PBEsol on HSE06 geometries run on hexagonal La2O3 (P-3m1), Al on La's site next to F on O's site, charge 0, spin 1/2, on the O site with 6 La at a mean 2.73 Å, about C1 symmetry, nucleus: La with 7 O at 2.33 to 2.74 Å, 3.86 Å from the atom with the most spin (remark: the cell is far too small for this state; the isotropic part lacks core polarization) finished: ¹³⁹La isotropic hyperfine coupling constant = 23.2 MHz, b(¹³⁹La) (A∥ = a_iso + 2b) = -0.32 MHz
HSE run on alpha-alumina, La dopant on an Al site next to an O vacancy, charge -1, spin 1/2, about C1 symmetry, nucleus: La with 9 O at 2.21 to 3.03 Å, part of the defect and with the most spin (remark: hardly checked against measurements for such a metal; the orbital term is left out, and may be large; the isotropic part lacks core polarization) finished: ¹³⁹La isotropic hyperfine coupling constant = -12.9 MHz, b(¹³⁹La) (A∥ = a_iso + 2b) = 27.2 MHz
DD-PBE0 on HSE06 geometries run on monoclinic hafnium oxide (P2_1/c, No. 14), La dopant on a Hf site next to a Li interstitial, charge +1, spin 1/2, about C1 symmetry, nucleus: La with 7 O at 2.23 to 2.47 Å, part of the defect, 4.44 Å from the atom with the most spin (remark: the isotropic part lacks core polarization) finished: ¹³⁹La isotropic hyperfine coupling constant = 63.9 MHz, b(¹³⁹La) (A∥ = a_iso + 2b) = 21.0 MHz